La2FeGe4 (space group No. 38); MACE-MPA-0 (machine-learned potential); enthalpy of formation: -0.63 eV/atom
NbPtAu (space group No. 63); MS1 (remark: doubtful: it includes the strain energy of another functional's geometry); enthalpy of formation: -0.54 eV/atom
Hf3TaFe4 (space group No. 123); PET-OMat-S (machine-learned potential); enthalpy of formation: -0.29 eV/atom
LaAl (space group Cmcm); r2SCAN; enthalpy of formation: -0.47 eV/atom
InNbO3 (space group No. 148), two-dimensional (2D) nanosheet, 1-layer-thick film; r2SCAN+rVV10; enthalpy of formation: -2.27 eV/atom
Hg2Zn5Te7 (space group No. 8); r2SCAN+D3(BJ)-ATM; enthalpy of formation: -0.43 eV/atom
CoNi2Al2 (space group No. 139); HSE06 (remark: doubtful: it includes the strain energy of another functional's geometry); enthalpy of formation: -0.44 eV/atom
Rh3In4 (space group No. 166); r2SCAN+SOC; enthalpy of formation: -0.49 eV/atom
Ni3GaTe2 (space group No. 194), two-dimensional (2D) nanosheet, 1-layer-thick film; LDA (remark: doubtful: it includes the strain energy of another functional's geometry); enthalpy of formation: -0.23 eV/atom
Ti5MoMn6 (space group No. 71); PET-OMat-S (machine-learned potential); enthalpy of formation: -0.29 eV/atom
Ti2CoIr3 (space group No. 31); HSE06 (remark: doubtful: it relaxed to a cell whose proportions differ from the given one's by over 8%); enthalpy of formation: -0.66 eV/atom
ordered WAl0.25In0.75O4 (space group No. 2); AM05 (remark: doubtful: it includes the strain energy of another functional's geometry); enthalpy of formation: -1.92 eV/atom
CsRb2Ag3As2 (space group No. 166); PET-MAD-S 1.6+D3(BJ) (machine-learned potential); enthalpy of formation: -0.43 eV/atom
HfNbWC3 (space group P3m1); r2SCAN+D3(BJ); enthalpy of formation: -0.59 eV/atom
Pd6MnNiS8 (space group P2/m); BEEF-vdW (remark: doubtful: it includes the strain energy of another functional's geometry); enthalpy of formation: -0.39 eV/atom
Sr2Ag (space group No. 62); r2SCAN; enthalpy of formation: -0.18 eV/atom
Hf3SnSe8 (space group No. 10), two-dimensional (2D) nanosheet, 1-layer-thick film; PET-MAD-S 1.6+D3(BJ) (machine-learned potential); enthalpy of formation: -1.16 eV/atom
IrCo2Al4 (space group No. 166); rev-vdW-DF2 (remark: doubtful: it includes the strain energy of another functional's geometry); enthalpy of formation: -0.61 eV/atom
Rh2NiAl (space group No. 225); r2SCAN; enthalpy of formation: -0.57 eV/atom
W2MoSi5C8 (space group R3m); r2SCAN+SOC (remark: doubtful: it includes the strain energy of another functional's geometry); enthalpy of formation: 0.10 eV/atom
LaCuAuGe2 (space group No. 119); LDA (remark: doubtful: it includes the strain energy of another functional's geometry); enthalpy of formation: -0.61 eV/atom
Pd2Au2Cu (space group No. 12); optB88-vdW (remark: doubtful: it includes the strain energy of another functional's geometry); enthalpy of formation: -0.09 eV/atom
ordered PtS0.75Se1.25 (space group No. 6); rVV10; enthalpy of formation: -0.39 eV/atom
ZnCd2Hg4STe6 (space group No. 8); r2SCAN; enthalpy of formation: -0.35 eV/atom
Pd2Ni2Zn3 (space group R-3m); MACE-MPA-0 (machine-learned potential); enthalpy of formation: -0.31 eV/atom
V2Sn (space group No. 139); mBEEF (remark: doubtful: it includes the strain energy of another functional's geometry); enthalpy of formation: -0.14 eV/atom
Cd2Sn2PAs3 (space group C2); r2SCAN; enthalpy of formation: -0.19 eV/atom
Zr2O (space group Pnnm); PBEsol; enthalpy of formation: -1.91 eV/atom
Co14AgRh (space group No. 8); MACE-MPA-0 (machine-learned potential); enthalpy of formation: 0.12 eV/atom
ordered Sn0.25Ge0.5Si0.25C (space group No. 82); r2SCAN; enthalpy of formation: 0.29 eV/atom
BaPbCu4O4 (space group No. 119); MACE-MPA-0 (machine-learned potential); enthalpy of formation: -1.09 eV/atom
Ba5Nb4O15 (space group P-3m1); MACE-MPA-0 (machine-learned potential); enthalpy of formation: -3.01 eV/atom